O vacancy capturing one H in amorphous In-Zn-O (In:Zn = 2:1), mean over 3 sites with 4 In around the site, Fermi level at the conduction band minimum, against ½O2 and ½H2 / HSE (remark: a learned potential made the glass; not checked against measurements) / ΔEf (charge +1): 2.30 eV
Rh(C2H4)2Cp adsorbed on Al/Rh-terminated RhAl(110) / optB88-vdW//rev-vdW-DF2 (remark: the same calculation in rev-vdW-DF2 missed its lab check) / formation energy (against Rh(C2H4)2Cp(g)): -0.84 eV / formation energy with Rh(s), CH₄(g) and H₂(g) as reference states: 9.52 eV
N adatom on Rh(111) already carrying 7.0 Cl atoms/nm², 1.01 nm² cell / r2SCAN+rVV10//rev-vdW-DF2 (remark: the same calculation in rev-vdW-DF2 missed its lab check on clean surfaces; the slab's lower magnetic state isn't used) / formation energy w.r.t. NH₃(g) + H₂(g): 1.43 eV / weakening of adsorption relative to the clean surface (positive if weaker): 1.09 eV
CH₃CH₂CH on the Al-terminated (001) surface of θ-phase CuAl₂ / RPBE//rev-vdW-DF2 (remark: the same calculation in rev-vdW-DF2 missed its lab check) / formation energy w.r.t. CH₄(g) + H₂(g): 2.37 eV
RhCp adsorbed on Si-terminated MnP-type RhSi(011) (axes b < a < c) / r2SCAN+rVV10//rev-vdW-DF2 (remark: the same calculation in rev-vdW-DF2 missed its lab check) / formation energy with Rh(s), CH₄(g) and H₂(g) as reference states: 4.95 eV
Ta(CH3)2 adsorbed on N-terminated ε-TaN(10-11) / r2SCAN+rVV10//rev-vdW-DF2 (remark: the same calculation in rev-vdW-DF2 missed its lab check) / formation energy with Ta(s), CH₄(g) and H₂(g) as reference states: 0.33 eV
CH₂C(CH)CH₂ adsorbed on the Ru (10-11) facet / r2SCAN+rVV10//rev-vdW-DF2 (remark: the same calculation in rev-vdW-DF2 missed its lab check) / formation energy w.r.t. CH₄(g) + H₂(g): 2.80 eV
molecular H₂ at an interstitial site in a-In₂O₃, mean over sites beside voids, Fermi level at the conduction band minimum, against H2 gas / r²SCAN (remark: a learned potential made the glass; not checked against measurements) / formation energy of intact H₂ in charge state 0: 0.16 eV
self-trapped holes (a peroxide at charge +2) in amorphous In-Ga oxide (In:Ga = 3:1), on atoms within a few Å of an O site at the top of the valence band, originally bonded to Ga at 2.03 Å, In at 2.08 Å, In at 2.08 Å, Fermi level at the conduction band minimum, against the perfect film / HISS (remark: a learned potential made the glass; not checked against measurements, and a related check on crystals missed; a single hole may be bound too weakly; one site in one model) / ΔEf (charge +1): 1.93 eV
interstitial molecular O₂ in amorphous gallium zinc oxide (Ga:Zn = 1:2), at a site beside a void where it rests at charge 0 as a triplet O2 molecule, with O bonded to no metal, and O bonded to no metal, Fermi level at the conduction band minimum, against O2 gas / HISS (remark: a learned potential made the glass; not checked against measurements, and a related check on crystals missed; without dispersion; one site in one model) / ΔEf (charge 0): 0.25 eV
Co(CO)3 adsorbed on Si-terminated CoSi2(111) precovered with 16.1 Si per nm², 1.12 nm² cell / rev-vdW-DF2 (remark: this method missed its lab check on clean surfaces) / ΔEf [Co(s), CH₄(g), H₂O(g), H₂(g) reference]: 5.12 eV
F interstitial defect in amorphous InGaZnO₄, at a site where it rests at charge -1 as a fluoride ion, with F bonded to Ga at 1.93 Å, Zn at 2.01 Å, Zn at 2.29 Å, Fermi level at the conduction band minimum, against ½F2 / HISS (remark: a learned potential made the glass; not checked against measurements; one site in one model) / ΔEf (charge -1): -4.19 eV